Simulation summary

Task: estimate the MEAM (force field) result for alpha-titanium (-2.4% biaxial strain parallel to (10-10), zero out-of-plane strain).
Answer: E(ε) − E(0) 17.06 meV/atom and average in-plane stress (tensile positive) -6.834 GPa